DFT results

parallel GaSe bilayer along the AbbA BccB → AbbA CaaC sliding path, with +2% biaxial strain applied, stacking notation starts at the bottom, capitals mark anions
functional: LDA
remark: the same calculation in r2SCAN+rVV10 missed its lab check
shear domain wall width (Frenkel-Kontorova model): 3.87 nm